Computed values

Al substituting for Si at the (101) twin boundary in C54 TiSi2, 2.49 solute atoms per nm², with a the shortest axis and c the longest by DFT (r2SCAN) -> d_min(Al-Si) 2.55 Å, d_min(Al-Ti) 2.62 Å, Bader partial charge on the Al solute 1.13 e, dilation normal to the GB plane relative to the clean GB 0.03 Å